Computed values

We ran DFT (LDA) on anatase TiO2 in I41/amd (at 10 GPa) (remark: doubtful: it includes the strain energy of another functional's geometry) and found that its H − H(P21/c) is 105.7 meV/atom.